{"compound": "calcium oxide", "space_group": "Fm3̄m", "system": "under (001)[110] shear, all other stress components relaxed", "method": "r2SCAN", "separation of the calcium–oxygen neighbours most extended by the load when sheared to 17.5% strain [Å]": 2.453, "separation of the calcium–oxygen neighbours most extended by the load when sheared to 21% strain [Å]": 2.477, "separation of the calcium–oxygen neighbours most extended by the load when sheared to 24.5% strain [Å]": 2.505, "separation of the calcium–oxygen neighbours most extended by the load when sheared to 28% strain [Å]": 2.537, "separation of the calcium–oxygen neighbours most extended by the load when sheared to 31.5% strain [Å]": 2.570}
{"compound": "bare Ni(111)", "system": "ordered monolayer of the phosphonic acid C11H25O4P (R-PO(OH)2 → RPO3H* + ½ H2, R = 11-hydroxyundecyl), 3.85 molecules per nm², 1 per cell", "method": "r2SCAN+rVV10 on rev-vdW-DF2 geometries", "remark": "not checked against measurements", "grafting energy per molecule from the vapour onto the ungrafted surface (favourable when negative) [eV]": -2.83, "bare-surface work function Φ0 [eV]": 5.00}